First-principles data

formula, symmetry, case, experiment, method, calculated minimum direct band gap [eV]
Sn2RbCsBr6, "P4/mmm, tetragonal", under biaxial strain of +1% in the (100) plane, -, HSE06@PBE, 1.017
La2O3, "Pnma, orthorhombic", -, "La2O3 (C-form, Ia-3): optical gap 5.6 eV (film, onset of strong absorption, UV absorption edge)", DFT (LDA), 2.672